Simulation summary

r2SCAN+rVV10 run on dried amorphous SiO₂ surface exposing strained Si sites (free OH density 1.4 nm⁻²), reaction SiMe3(NMe2) → SiMe3* + NMe2* (opening one of the surface's Si-O bonds; SiMe3(NMe2) = (dimethylamino)trimethylsilane), 1.45 nm² cell (remark: an unconfirmed saddle; one patch of a glass that a learned potential made; the slab has a lower form) finished: Si-O distance at the transition state (a bond that the reaction forms) = 2.04 Å, N-Si distance at the transition state (a bond that the reaction forms) = 1.81 Å, Si-N distance at the transition state (a bond that the reaction breaks) = 2.02 Å, O-Si distance at the transition state (a bond that the reaction breaks) = 2.57 Å, lower bound on the transition state's imaginary frequency = 85 cm-1